Simulation summary

When CrMo2O8 (P-3m1) (on the lattice of WMo2O8) is calculated with PBEsol+DMFT, the largest long-lived d-shell local moment in the paramagnetic state is 1.921 Bohr magnetons and the largest instantaneous d-electron local moment is 2.301 Bohr magnetons.
When MoAu₂ (Immm) is calculated with PBEsol+DMFT, the largest long-lived d-shell local moment in the paramagnetic state is 0.607 Bohr magnetons, the largest instantaneous d-electron local moment is 1.945 Bohr magnetons and the quasiparticle mass renormalization is 1.397.
When WMo₂Se₄Te₂ (P-6m2) is calculated with PBEsol+DMFT, the largest long-lived d-shell local moment in the paramagnetic state is 0.000 Bohr magnetons and the largest instantaneous d-electron local moment is 1.767 Bohr magnetons.
We ran PBEsol+DMFT on Ru₂Ir₉Co (P4/mmm) ((001)-plane biaxial strain: -2.4%) and found that its largest long-lived d-shell local moment in the paramagnetic state is 0.289 Bohr magnetons, its largest instantaneous d-electron local moment is 1.550 Bohr magnetons and its quasiparticle mass renormalization is 1.113.
When quaternary Heusler MnRhCoSn (F-43m) is calculated with PBEsol+DMFT, the largest long-lived d-shell local moment in the paramagnetic state is 3.809 Bohr magnetons and the largest instantaneous d-electron local moment is 3.923 Bohr magnetons.
When divanadium nitride (P4₂/mnm) is calculated with PBEsol+DMFT, the largest long-lived d-shell local moment in the paramagnetic state is 0.240 Bohr magnetons, the largest instantaneous d-electron local moment is 1.829 Bohr magnetons and the quasiparticle mass renormalization is 1.348.
We ran PBEsol+DMFT on BaMnNiP₂ (I-4m2) (shear strain of +4.5% between the [001] and [100] directions) and found that its largest long-lived d-shell local moment in the paramagnetic state is 0.645 Bohr magnetons, its largest instantaneous d-electron local moment is 2.086 Bohr magnetons and its quasiparticle mass renormalization is 1.449.
We ran PBEsol+DMFT on Ni₅S (C2/m) and found that its largest long-lived d-shell local moment in the paramagnetic state is 0.181 Bohr magnetons, its largest instantaneous d-electron local moment is 1.019 Bohr magnetons and its quasiparticle mass renormalization is 1.711.